| compound | symmetry | case | method | result | expt. |
|---|---|---|---|---|---|
| wurtzite AlP | - | - | PBEsol0 | calculated smallest direct gap 3.898 eV | AlP (zincblende, F-43m): smallest direct gap = 3.63 eV (at zone centre, extrapolated to 0 K) |
| orthorhombic ordered Hf0.5Ti0.5N | Pmmn | at a pressure of 4.5 GPa | DFT-LDA | calculated band-gap energy 0.0 eV | - |